Compound	Symmetry	Functional	Debye temperature from elastic constants [K]
YInAlN₃	#8	GGA-PBE	434.4